Calculated properties

Compound, Symmetry, Case, Method, Remark, Result
BaSi2, P4332, "Nb substituting for Si, 1 in 16", DFT-r2SCAN, -, net spin magnetization integrated over the cell 2.999 Bohr magnetons; largest single-site spin moment (m_max) 1.645 Bohr magnetons
Ga4Al3As7, Imm2, "neutral Ga vacancy (site 2 of 4), 28-atom cell", DFT-HSE06, -, calculated widest gap in the density of states around EF 1.371 eV; calculated gap between the highest occupied and lowest unoccupied levels 0.000 eV
VP2S6, R3, -, PET-OMat-S+D3(BJ) (machine-learned potential), -, frequency of the lowest Γ-point optical mode (negative values denote imaginary frequencies) 112.5 1/cm
GeSe₂Sn₂Te₂, C2/m, -, DFT-r2SCAN, -, mean atomic volume 28 Å³ per atom
Hf₂SSe₉Zr₃, Cm, -, HSE06+D3(BJ), doubtful: it includes the strain energy of another functional's geometry, Hf₅SSe₉–Zr₅SSe₉ mixing energy (Cm endmembers as reference) -0.232 meV per atom
CrMnPd₆, P4/mmm, "cobalt on the chromium site, 1 in every 4 substituted", DFT-r2SCAN, -, lattice parameter along the a axis 3.889 Å; c lattice constant 7.793 Å; avg. dopant–NN distance (12 neighbors) 2.728 Å; relative variation of the volume per atom -0.394 %
CoMn₅, P6̄2m, -, vdW-DF3-opt2, -, calculated band gap 0.0 eV
rutile F₂Mg, -, "(001)-oriented surface, 13.8 Å thick layer", DFT (LDA), -, ionisation energy 7.7 eV
Co₂La₆Ni, P3̄1m, "(112̄0)-oriented surface, 10.3 Å thick layer", AM05, -, electron work function 1.8 eV
AlOZr₃, Cmcm, "neutral oxygen vacancy, 30-site supercell", DFT-HSE06, -, density of states N(E) averaged over approximately EF ± 0.4 eV 0.493 states/eV per atom
CdMgSe₃Zn, Imm2, "aluminum on the zinc site, 1 in every 5 substituted", r²SCAN+rVV10, doubtful: it includes the strain energy of another functional's geometry, substitution energy 1.0 eV
MnGaGe, P4/nmm, "Cd substituting for Ge, 1 in 8", DFT-PBEsol, -, lattice parameter along the a axis 3.877 Å; c lattice constant 5.857 Å; avg. dopant–NN distance (9 neighbors) 2.678 Å; relative variation of the volume per atom 1.824 %